Compound, Symmetry, System, Functional, Calculated band gap [eV]
V2Pd3, I4/mmm, "(110) surface, 5.7 Å film", HISS, 0.00